CeTeCl, thin (001)-oriented layer, t ≈ 8 Å, outermost Te atoms replaced with O by PBEsol → N(E) within ~0.2 eV of EF 2.619 states/eV per atom, near-EF spin polarization 100 %, maximum site-projected spin moment 1.054 Bohr magnetons